am-In₂O₃, O atom (bonded to 4 In; 2.92 Å from the defect) at an O vacancy (charge +2; the missing O was bonded to 4 In; nearest metals In at 2.5 Å, In at 2.5 Å, In at 2.5 Å, In at 2.7 Å and In at 3.5 Å) by r²SCAN (remark: not checked against measurements; a learned potential made the glass; without the cell's charged background, about 0.2 eV higher per unit of positive charge; with the core hole its sign may differ) → initial-state ΔBE(O 1s) vs. the O mean in the defect-free film 0.53 eV, initial-state O 1s core-level binding energy shift relative to the same atom in the defect-free structure 0.27 eV
low-density amorphous structure of InGaZnO₄ at 4.75 grams per cubic centimetre, O atom (bonded to 2 In and 2 Zn; 3.66 Å from the defect) at an O vacancy with one H 3.0 Å away (charge -1; as H on metal; the missing O was bonded to 2 In and 1 Zn; the metals nearest to the vacant site are In at 1.4 Å, In at 2.4 Å, Zn at 2.6 Å, Ga at 3.1 Å and In at 3.7 Å) by r²SCAN (remark: not checked against measurements; a learned potential made the glass; metals trap two of the electrons, and in HSE06 such forms are almost never as stable as charge +1; without the cell's charged background, about 0.2 eV higher per unit of positive charge; with the core hole its sign may differ) → initial-state ΔBE(O 1s) vs. the O mean in the defect-free film 0.30 eV, initial-state O 1s core-level binding energy shift relative to the same atom in the defect-free structure -0.21 eV
amorphous In-Ga-Zn oxide (In:Ga:Zn = 2:1:3), O atom (bonded to 3 In and 1 Zn; 3.41 Å from the defect) at an O vacancy holding one H (charge +1; as H on metal; the missing O was bonded to 2 In and 2 Zn; nearest metals Zn at 2.0 Å, In at 2.3 Å, In at 2.3 Å, Zn at 3.0 Å and Zn at 3.1 Å) by r²SCAN (remark: not checked against measurements; a learned potential made the glass; without the cell's charged background, about 0.2 eV higher per unit of positive charge; with the core hole its sign may differ) → initial-state ΔBE(O 1s) vs. the O mean in the defect-free film 0.08 eV, initial-state O 1s core-level binding energy shift relative to the same atom in the defect-free structure 0.14 eV
amorphous Ga-Zn oxide (Ga:Zn = 5:1), O atom (bonded to 4 Ga; to 3 Ga without the defect; 3.36 Å from the defect) at interstitial H (charge -1; as a hydroxyl; nearest metals Zn at 2.2 Å, Ga at 2.6 Å, Ga at 2.7 Å, Ga at 2.8 Å and Ga at 2.9 Å) by r²SCAN (remark: not checked against measurements; a learned potential made the glass; metals trap two of the electrons; includes a lasting rearrangement of the glass; without the cell's charged background, about 0.2 eV higher per unit of positive charge; with the core hole its sign may differ) → initial-state ΔBE(O 1s) vs. the O mean in the defect-free film 0.30 eV, initial-state O 1s core-level binding energy shift relative to the same atom in the defect-free structure 0.62 eV